reaction Ru(C2H5)(Cp)* → Ru(C2H5)* + (Cp)* on Ru(10-11); r2SCAN+rVV10//rev-vdW-DF2 (remark: this method puts whole depositions too far uphill); reaction energy (each species adsorbed separately): -0.73 eV
amorphous HfO2 with 6.7 OH/nm², reaction O-H* + Hf(NMe2)4 → O-Hf(NMe2)3* + HNMe2 (Hf(NMe2)4 = tetrakis(dimethylamido)hafnium) at a full inhibitor layer of butylphosphonic acid (bound by BuPO3H2 + OH* → PC4H10O3* + H2O; 3.3 per nm²), less one molecule per cell,, simulation cell cross-section 1.19 nm²; ωB97M-V//r2SCAN+rVV10 (remark: not checked against measurements; one patch of a glass that a learned potential made; other bonds change too); reaction energy (from the separated reactants to the adsorbed products): -3.23 eV; reaction energy (from the separated reactants to the separated products): -2.87 eV